orthorhombic V₅P₆ (vanadium phosphide) [Cmmm, no. 65] by r2SCAN => heat of formation -0.32 eV per atom
monoclinic MgMn₂HgSTe₃ [Pm, no. 6] by r2SCAN (remark: not the ground state) => heat of formation -0.65 eV per atom
monoclinic CsKNH₅ [Cm, no. 8] by r2SCAN => heat of formation -0.28 eV per atom
trigonal HfCr₃Al₂C₂ (hafnium chromium aluminum carbide) [P3m1, no. 156] by SCAN (remark: doubtful: it includes the strain energy of another functional's geometry) => heat of formation -0.16 eV per atom
hexagonal intermetallic MoMnCu₆ [P6̄m2, no. 187] by PBEsol (remark: not the ground state) => heat of formation 0.26 eV per atom
Ba2Cu2PAs [P-6m2] by r2SCAN => heat of formation -0.89 eV per atom
hexagonal Sc₂SnO (scandium tin oxide) [P6₃/mmc, no. 194] by MACE-MPA-0 (machine-learned potential) => heat of formation -1.79 eV per atom
rhombohedral Ti₂Nb₂Ge₃ (titanium niobium germanide) [R3̄m, no. 166] by r2SCAN => heat of formation -0.29 eV per atom
orthorhombic intermetallic Nb₆Mg₃Ag [Amm2, no. 38] by r2SCAN => heat of formation 0.13 eV per atom
monoclinic Al₃BN₂Sb₂ [Pm, no. 6] by LDA => heat of formation -0.47 eV per atom
monoclinic NaHTe [P2₁/m, no. 11] by PBEsol => heat of formation -0.37 eV per atom
tetragonal Ba₂CaSe₂F₂ [P4̄m2, no. 115] by SevenNet-0+D3(BJ) (machine-learned potential) => heat of formation -2.81 eV per atom